DFT results

According to GGA-PBE, trigonal ordered Sc0.5In0.5N (P3m1) has a bulk modulus B0 of 130 GPa.

According to GGA-PBEsol, Zr2ScB6 (R-3m) has a bulk modulus B0 of 235 GPa.